First-principles data

Task: estimate the RPBE ΔSCF on r²SCAN+rVV10 geometries result for a Cl atom (in Cl3W; bonded to W, and to Al of the surface; one of 3 alike) of the adsorbed product of the step WCl4* → WCl3* + Cl* (earlier: WCl5 dissociates at its bond to Cl) on clean Al(111) (adsorption density 0.91 nm⁻²) (remark: its lab check passed, but had no case like this; the product may have lower forms).
Answer: Cl 2p3/2 core-level binding energy relative to EF (calibrated against one experimental peak) 198.99 eV

Q: What does PBEsol on r²SCAN geometries give for Pt diffusion by exchange with a vacancy in NbN [P-6m2] (substituting for Nb, as a complex with a vacant Nb site) (remark: the same calculation in r2SCAN missed its lab check)?
A: The Ea for diffusion at constant cv is 2.28 eV.

Task: estimate the HSE06 on r²SCAN geometries result for a recoiling Si atom in Si2N2O (sinoite structure, axes c < b < a, bonded to 3 N and 1 O, 200-atom cell at 0 K, kicked about 3° off [001], 12° from pointing at a bonded neighbour, on a line that passes 0.2 Å from the Si atom 4.8 Å ahead, one trajectory after a recoil of 22.6 eV) (remark: not checked against measurements).
Answer: total formation energy of the relaxed residual defects 8.81 eV

Task: estimate the RPBE result for InAs [F-43m] ((110)[1-10] shear loading, all other σij = 0).
Answer: shear component of the Cauchy stress at an imposed shear strain of 1.4% 0.23 GPa, shear component of the Cauchy stress at an imposed shear strain of 3.5% 0.58 GPa, shear component of the Cauchy stress at an imposed shear strain of 7% 1.14 GPa, shear component of the Cauchy stress at an imposed shear strain of 10.5% 1.67 GPa, shear component of the Cauchy stress at an imposed shear strain of 14% 2.15 GPa and shear component of the Cauchy stress at an imposed shear strain of 17.5% 2.59 GPa

Task: estimate the r²SCAN result for an O atom (bonded to 1 Ga and 2 Zn; 3.58 Å from the defect) at an O vacancy (charge 0; the missing O was bonded to 2 Ga and 1 Zn; nearest metals Ga at 1.7 Å, Zn at 1.9 Å, Ga at 2.9 Å, Ga at 3.0 Å and Ga at 3.6 Å) in non-crystalline Ga-Zn oxide of metal composition Ga:Zn = 1:1 (remark: such values missed their lab check; a learned potential made the glass; includes a lasting rearrangement of the glass).
Answer: ¹⁷O NMR quadrupolar coupling parameter C_Q 5.16 MHz and quadrupole asymmetry parameter η 0.26

Task: estimate the PBEsol result for the band of the symmetric C-H stretch of CH3 bonded to Si (3 modes per cell) at the reacting site after the step SiMe3(NMe2) → SiMe3* + NMe2* on clean Cu(110) (A_cell = 1.1 nm²) (remark: not checked against measurements; the product may have lower forms).
Answer: infrared intensity I⊥ (per cell, field perpendicular to the surface plane) 9.1 km/mol

Q: What does r²SCAN+rVV10//rev-vdW-DF2 give for the reaction (Cp)* → cyclo[CCHCHCHCH]* + H* on Si-terminated MnP-type RhSi(011) (axes b < a < c) precovered with 12.6 Si per nm² (lateral cell area: 1.58 nm²) (remark: the same calculation in rev-vdW-DF2 missed its lab check on clean surfaces' barriers; the surface itself rearranges; the barrier may be too high, as the path starts above the reactants' lowest state; the search may have missed a lower arrangement of the layer)?
A: The transition-state energy relative to the adsorbed reactant is 1.41 eV and the Ea of the reverse step, with the products adsorbed apart as the reference is 1.47 eV.

Q: What does ωB97M-V/SMD//B3LYP-D4 with no outer waters give for the aqueous conversion of [Bi(C2O4)(OH)(H2O)3] (pentagonal pyramidal, singlet, ligand bound by 2 carboxyl O) to [Bi(C2O4)(OH)(H2O)2] (square pyramidal, singlet, ligand bound by 2 carboxyl O) (balanced by liquid water; ligand, in any protonation state: oxalate) (remark: not checked against measurements)?
A: The standard Gibbs free energy change at 25 °C is -4.0 kJ mol⁻¹.

Task: estimate the HSE06 result for substitutional Ga on the Zr site in monoclinic ZrO2 [P21/c] (charge +2, spin 3/2, about C1 symmetry, nucleus: Ga with 5 O at 1.87 to 2.17 Å, part of the defect, 2.17 Å from the atom with the most spin) (remark: a lower, rearranged state exists; the isotropic part lacks core polarization).
Answer: ⁶⁹Ga isotropic hyperfine coupling -36.1 MHz and b(⁶⁹Ga) (axial hf term, A∥ = a + 2b) 0.41 MHz

Task: estimate the G0W0@ωB97X-D3(BJ)//ωB97X-D3(BJ) result for gaseous AsMe2(OSiMe3) (name: dimethyl(trimethylsiloxy)arsine).
Answer: binding energy of occupied level 1 counted down from the HOMO, degenerate levels counted once 8.8 eV, binding energy of occupied level 2 counted down from the HOMO, degenerate levels counted once 10.0 eV, binding energy of occupied level 3 counted down from the HOMO, degenerate levels counted once 10.7 eV, binding energy of occupied level 4 counted down from the HOMO, degenerate levels counted once 11.1 eV, binding energy of occupied level 5 counted down from the HOMO, degenerate levels counted once 12.4 eV and binding energy of occupied level 6 counted down from the HOMO, degenerate levels counted once 12.5 eV

Task: estimate the PW6B95-D3(BJ)//ωB97X-D3(BJ) result for the gas-phase protolysis PtF6 + (CH3)3CNH2 → Pt((CH3)3CNH)F5 + HF (remark: the same calculation in ωB97M-V missed its lab check on transition metals' reaction enthalpies; a species has a lower, rearranged form; strong spin-orbit coupling is left out; a species is a high-lying triplet, not what would really form).
Answer: ΔrH(298 K) -254.5 kJ mol⁻¹

Q: What does r²SCAN molecular dynamics give for a PKA on the W sublattice of WSe2 (2H, bonded to 6 Se, 150-atom periodic cell, 0 K, lattice optimised with r2SCAN+rVV10, four-index PKA direction [-1 0.5 0.5 0.29], 24° from the closest bond, path 1.0 Å from the Se atom lying 2.3 Å ahead)?
A: The maximum kinetic energy of any atom other than the PKA at a recoil energy of 6.91 eV is 2.4 eV, the maximum kinetic energy of any atom other than the PKA at a recoil energy of 9.95 eV is 3.6 eV, the maximum kinetic energy of any atom other than the PKA at a recoil energy of 14.3 eV is 5.5 eV, the maximum kinetic energy of any atom other than the PKA at a recoil energy of 17.2 eV is 6.8 eV, the maximum kinetic energy of any atom other than the PKA at a recoil energy of 20.6 eV is 8.3 eV and the maximum kinetic energy of any atom other than the PKA at a recoil energy of 24.8 eV is 10.3 eV.

Q: What does PBEsol on HSE06 geometries give for substitutional Fe on the Si site in beta-SiC (3C polytype, charge +1, spin 1/2, about D2d symmetry, nucleus: Fe with 4 C at 1.89 to 1.90 Å, part of the defect and with the most spin) (remark: the ground state is unsure; may be spin-contaminated; not a gapped ground state in this method)?
A: The spin-up minus spin-down electron count in the atom's Voronoi cell is 0.930 electrons.

Q: What does TASK on r²SCAN geometries give for GaSb:N (F-43m, N_N = 5.5×10²⁰ cm⁻³, 3.12% of Sb sites) (neutral dopants in a periodic supercell, lattice constants fixed at the undoped r2SCAN+rVV10 values, without SOC) (remark: not checked against measurements)?
A: The L-valley energy relative to the conduction band minimum in the undoped host is 0.225 eV and the conduction valley offset ΔEΔ from the band edge at k/kX = 0.81 in the undoped crystal is 0.684 eV.

Task: estimate the r²SCAN result for the S–vacancy complex in Pt [Fm-3m] (S in 8-fold Pt coordination) (remark: run without spin, though r2SCAN would give the crystal moments).
Answer: Bader charge on S -0.01 e and S Bader volume 13.0 Å³

Q: What does r²SCAN+rVV10 give for an Os monomer on W(110) (remark: this method missed its lab check on barriers)?
A: The lowest hopping diffusion barrier is 1.047 eV.

Q: What does LDA give for a CuBiP2Se6 monolayer isostructural with monolayer CuInP2S6 (uniform polarization switching, lattice not relaxed along the path) (remark: not checked against measurements)?
A: The switching energy barrier is 36.61 meV per 10-atom cell.

Q: What does HSE06 give for a substitutional S dopant in C [Fd-3m] (charge +1, spin 1/2, about C3v symmetry, nucleus: C with 3 C at 1.52 to 1.54 Å and 1 S at 1.69 Å, 1.69 Å from the atom with the most spin, mean of 3 alike)?
A: The smallest-magnitude principal value of the ¹³C hyperfine tensor is 48.5 MHz, the middle principal component of the carbon-13 HFC tensor (ordered by magnitude) is 50.4 MHz, the largest-magnitude principal value of the ¹³C hyperfine tensor is 65.2 MHz and the core-polarization contribution to the ¹³C isotropic hyperfine coupling constant is -3.33 MHz.

Q: What does RPBE//rev-vdW-DF2 give for CF2C(O)O adsorbed on Ir(111) with an O precoverage of 5.8 nm⁻² (lateral cell area: 1.03 nm²) (remark: the same calculation in rev-vdW-DF2 missed its lab check on clean surfaces)?
A: The ΔE_form (ref. H2O(g), CH4(g), HF(g), H2(g)) is 6.11 eV and the shift in adsorption energy vs. the clean surface (positive if weaker) is 0.41 eV.

Task: estimate the B3LYP-D4/C-PCM with 12 explicit outer waters result for [Pb(CH2N5)2(H2O)3] in water (roughly square pyramidal, singlet, ligand bound by 2 ring N; ligand, in any protonation state: 5-aminotetrazolate).
Answer: average Pb–N(ring) bond length 2.518 Å, d_avg(Pb–OH₂) 2.717 Å, hydrogen-bond number NHB (donor: solute, acceptor: outer waters) 3 and number of HOH···solute hydrogen bonds from the outer waters 7

Q: What does rev-vdW-DF2//r²SCAN+rVV10 give for the reaction Zr-O-H* + Sn(NMe2)4 → Zr-O-Sn(NMe2)3* + HNMe2 (next cycle's ligand exchange; following O-H* + ZrCl4 → O-ZrCl3* + HCl and then O-ZrCl3* + H2O → O-ZrCl2(OH)* + HCl and then O-ZrCl2(OH)* + H2O → O-ZrCl(OH)2* + HCl and then O-ZrCl(OH)2* + H2O → O-Zr(OH)3* + HCl; the grafted Zr is bonded to one O and one OH of the surface) on hydroxylated α-cristobalite SiO2(101) (single silanols, 4.9 OH/nm²) (lateral cell size 1.63 nm²) (remark: not checked against measurements)?
A: The energy change on reactant adsorption (adsorbed minus separated) is -1.50 eV, the overall reaction energy ΔE (isolated reactants → isolated products) is -1.04 eV, the E(separated products) − E(separated reactants) at the best site found is -1.27 eV, the reaction energy from isolated reactants to adsorbed products (before desorption) is -2.10 eV and the desorption energy of the gas-phase product is 1.06 eV.

Q: What does r²SCAN give for an In atom (neighbours O at 2.04, 2.07, 2.10 and 2.41 Å; nearest metal Zn at 2.93 Å; 1.41 Å from the defect) at an O vacancy (charge +1; the missing O was bonded to 1 In and 2 Ga; nearest metals In at 1.4 Å, Ga at 2.0 Å, Ga at 2.4 Å, In at 3.3 Å and Zn at 3.5 Å) in a-In–Ga–Zn–O with cation ratio In:Ga:Zn = 2:3:1 (remark: not checked against measurements; a learned potential made the glass; this method's Ga and In couplings were 30 to 70% too small in two measured radicals; the isotropic part lacks core polarization; this form is never the stable one in HSE06)?
A: The ¹¹⁵In isotropic hyperfine coupling constant is 1237 MHz, the principal ¹¹⁵In hyperfine coupling constant of least magnitude is 1177 MHz, the ¹¹⁵In HFCC (intermediate-magnitude principal component) is 1180 MHz and the ¹¹⁵In A-tensor principal value (largest by absolute value) is 1353 MHz.

Q: What does r²SCAN give for substitutional Sc on the Si site in CoSi2 [Fm-3m] (remark: not checked against measurements)?
A: The solution energy of Sc relative to bulk Sc and bulk Si is 0.67 eV.

Task: estimate the r²SCAN+rVV10 result for the band of the antisymmetric Mo-O stretch of O bonded to three Mo (the higher in wavenumber of 2 such; one mode per cell) at the reacting site after the step OMe* → O* + CH3* (earlier: OMe is adsorbed alone) on bare Mo(110) (1.1 nm² cell) (remark: not checked against measurements; the product may have lower forms).
Answer: infrared intensity I⊥ (per cell, field perpendicular to the surface plane) 0.0 km/mol

Task: estimate the TASK on r²SCAN geometries result for oxygen-doped c-BN (F-43m) (O on 1.56% of N sites, 1.3×10²¹ O atoms per cm³) (neutral dopants in a periodic supercell, undoped r2SCAN lattice parameters, without SOC) (remark: not checked against measurements).
Answer: ΔE of the lowest split CBM level (doped minus undoped) -0.418 eV, spectral weight of the lowest CBM-derived level 31 %, ΔE of the second-lowest split CBM level (doped minus undoped) 0.036 eV and fraction of conduction-band-edge spectral weight in the second lowest of the split levels 67 %

Q: What does r²SCAN give for an O atom (bonded to 3 Ga; 3.44 Å from the defect) at an O vacancy (charge 0; the missing O was bonded to 3 Ga; nearest metals Ga at 1.4 Å, Ga at 1.6 Å, Ga at 2.6 Å, Ga at 3.3 Å and Ga at 3.3 Å) in amorphous Ga-Zn oxide (Ga:Zn = 5:1) (remark: such values missed their lab check; a learned potential made the glass; includes a lasting rearrangement of the glass)?
A: The ¹⁷O NMR quadrupolar coupling parameter C_Q is 4.19 MHz and the quadrupole asymmetry parameter η is 0.10.

Q: What does r²SCAN-D4/SMD//B3LYP-D4 give for the aqueous-phase hydrolysis of the Cd-Te linkage by H3O⁺ in the Cd(OH)(H2O)2-TeH cluster representing CdTe (3 additional explicit water molecules, 1 M etchant, hydrolysis) (remark: this method missed its lab check; the change with temperature is unreliable; the metal has fewer neighbors than in many solids, so may react far more easily than its film; the metal may hold too few waters; ωB97M-V's barriers on metals are below measured ones)?
A: The log10 of the pseudo-first-order Eyring rate constant per bond in s⁻¹ at 80 °C and 1 mol/L etchant is 5.4 and the log10 of the pseudo-first-order Eyring rate constant per bond in s⁻¹ at 160 °C and 1 mol/L etchant is 7.2.

Task: estimate the r²SCAN+rVV10 result for a gain peak (mostly the rock of CH3 bonded to C) in the infrared difference spectrum (after less before, reacting groups only, field normal to the surface, 20 cm-1 line width) of the step Hf(NEtMe)4 → Hf(NEtMe)3* + NEtMe* on pristine Ge(100) in the p(2×2) asymmetric-dimer structure (A_cell = 1.3 nm²) (remark: not checked against measurements; the product may have lower forms).
Answer: increase in infrared intensity per cell (equivalent single line of the same height) 6.3 km/mol

Q: What does HSE06 give for an O vacancy with added F near the interface of GeO2 on Ge(001) (0.4 Å into the amorphous GeO2 from interface 1) (remark: one site in one model; this method missed its lab check)?
A: The ε(+1/-1) − E_VBM, Ge is 0.54 eV.

Q: What does LAK ΔSCF on r²SCAN geometries give for a Ti atom (bonded to 5 N at 2.03 to 2.12 Å and 1 O at 2.21 Å; bonded to the added O; 4.2 Å into the electrode from the electrode's outer plane) at O on N's site (4.2 Å into the electrode from the electrode's outer plane) in a stack of non-crystalline HfO2 confined between the (001) faces of two TiN electrodes (remark: atoms' shifts narrowly missed their lab check; one small model of the interface; the stack has a lower, rebuilt form)?
A: The Ti 2p BE shift vs. the same atom without the defect is -0.05 eV.

Task: estimate the r²SCAN+rVV10 with HSE06 band edges result for substitutional Ca on the Ga site in GaAlSb2 [P-4m2] (ordered alloy, at the chemical-potential limit that minimizes the defect formation energy, μ_Ca = -2.25 eV and μ_Ga = -0.41 eV referenced to the elements) (remark: not checked against measurements).
Answer: defect formation energy at the valence band maximum (q = -1) 2.43 eV and E_form (EF at midgap) 1.88 eV

Task: estimate the r²SCAN result for an O atom (bonded to 1 In and 2 Ga; 2.92 Å from the defect) at an O vacancy (charge +2; the missing O was bonded to 2 In and 1 Ga; nearest metals Ga at 2.2 Å, In at 2.5 Å, Ga at 2.5 Å, In at 2.9 Å and In at 3.5 Å) in non-crystalline In-Ga oxide of metal composition In:Ga = 1:2 (remark: such values missed their lab check; a learned potential made the glass).
Answer: ¹⁷O NMR quadrupolar coupling parameter C_Q 5.95 MHz and quadrupole asymmetry parameter η 0.68